RPBE//r2SCAN+rVV10 run on clean Si(001)-2×1, reaction AlCl3(g) → AlCl2* + Cl* (dissociative adsorption; the two halves go to the two atoms of one dimer) at whichever two nearby dimer atoms give the lowest path (bare Si and bare Si), 2.36 nm² cell (remark: not checked against measurements) finished: ΔE_ads of the pre-reaction complex (negative when bound) = -1.21 eV, product energy relative to the isolated reactants = -1.19 eV, ΔE_rxn relative to the separated reactants, best site found = -1.37 eV
HSE06-D3(BJ)//r2SCAN+rVV10 with a ωB97M-V cluster correction run on α-cristobalite SiO2(101) with 4.9 single silanols per nm², reaction O-SiHMe(OEt)* + H2O → O-SiHMe(OH)* + EtOH (co-reactant's ligand exchange; following O-H* + SiHMe(OEt)2 → O-SiHMe(OEt)* + EtOH; the grafted Si is bonded to one O of the surface), 1.63 nm² cell (remark: not checked against measurements) finished: ΔE_ads of the pre-reaction complex (negative when bound) = -0.76 eV, reaction energy from separated reactants to separated products = 0.10 eV, reaction energy from isolated reactants to adsorbed products (before desorption) = -0.73 eV, ΔE for desorption of the volatile product = 0.83 eV
r2SCAN+rVV10 run on β-Si3N4(0001) with 6.0 NH2 and 6.0 NH per nm², reaction N-SiH(NH2)2* + NH3 → N-Si(NH2)3* + H2 (co-reactant's ligand exchange; following N-H* + SiH2Cl2 → N-SiH2Cl* + HCl and then N-SiH2Cl* + NH3 → N-SiH2(NH2)* + HCl and then N-SiH2(NH2)* + NH3 → N-SiH(NH2)2* + H2; the grafted Si is bonded to one NH of the surface), 1.50 nm² cell (remark: not checked against measurements) finished: ΔE_ads of the pre-reaction complex (negative when bound) = -0.39 eV, reaction energy from separated reactants to separated products = -0.50 eV, ΔE from infinitely separated reactants to infinitely separated products for the best of the sites tested = -0.56 eV, reaction energy from isolated reactants to adsorbed products (before desorption) = -0.57 eV, ΔE for desorption of the volatile product = 0.08 eV
ωB97M-V//r2SCAN+rVV10 with a CCSD(T) cluster correction run on germanium (100)-(2×1) surface, dimer dangling bonds each saturated by one H, reaction Ge-H* + SiH2Cl2 → Ge-SiH2Cl* + HCl (ligand exchange on a hydrogen-ended surface), surface cell area 1.28 nm² (remark: not checked against measurements) finished: adsorption energy of the reactant before it reacts (negative values mean binding) = -0.36 eV, reaction energy from separated reactants to separated products = 0.45 eV, reaction energy from separated reactants to adsorbed products, before desorption = 0.22 eV, energy cost of desorbing the gaseous product from the surface = 0.24 eV